Calculated properties

We ran r²SCAN+rVV10 on the reaction Mg (adatom) + Al (top layer) → Mg (top layer) + Al (adatom) (incorporation of an adatom) on clean (10-10) surface of AlN (1.23 nm² simulation cell) and found that its average Mg adatom–substrate bond length is 2.20 Å and its mean length of the bonds between magnesium in the uppermost layer and neighbouring host atoms is 2.00 Å.